Computed values

Within r²SCAN, Mg2NiIr in P4/mmm is found to have a field gradient Vzz (Ir) of -7.39 ×10²¹ V/m², a field gradient's asymmetry (Ir) of 0.02, a quadrupole coupling size (Ir) of 146 MHz and a highest NQR line (Ir) of 72.9 MHz.